perovskite BaZrO3 with 1 N for O and 1 F for O in 8 formula units, lowest arrangement found, stress-free, space group Pmm2, pseudocubic axes a ≤ b ≤ c, single domain at 0 K and fixed strain by DFT (LDA) (remark: not checked against measurements; its symmetry isn't settled) => effective dielectric constant along the c axis over a ±1 MV/cm field range 48.5, P_ind along c (E = 1 MV/cm) 4.21 μC/cm², stored energy density at 1 MV/cm along the c axis 2.09 J/cm³
perovskite (BaZrO3)_8 containing 1 Ba-site Na and 1 O-site F, lowest-energy supercell configuration found, free of stress, orthorhombic Amm2, pseudocubic cell edges a ≤ b ≤ c, single domain at 0 K, clamped cell by DFT-PBEsol (remark: not checked against measurements; the cell is polar, so this may be a frozen ferroelectric's response; its symmetry isn't settled) => effective k value along b over ±1 MV/cm 69.2, b-axis induced polarization at E = 1 MV/cm (stiffer bias polarity) 5.54 μC/cm², energy-storage density W at E = 1 MV/cm (E ∥ b, stiffer polarity) 2.46 J/cm³, electric-field-induced polarisation under 1 MV/cm in the more polarisable sense of the b axis 6.54 μC/cm², dielectric energy density at 1 MV/cm applied in the more easily polarised sense of the b axis 2.75 J/cm³
perovskite polymorph of NaTaO3, (110) film at +2% biaxial strain, space group Pna21, pseudocubic axes a ≤ b, single domain at 0 K and fixed strain by DFT-PBEsol (remark: the same calculation in r2SCAN+rVV10 missed its lab check; functionals disagree on how polar it is; the cell is polar, so this may be a frozen ferroelectric's response; the soft mode is very sensitive to the pseudopotentials) => cross-plane relative permittivity εr from the D–E chord between ±1 MV/cm 117, field-induced polarization perpendicular to the film at 1 MV/cm 10.26 μC/cm², out-of-plane energy storage density at 1 MV/cm 4.93 J/cm³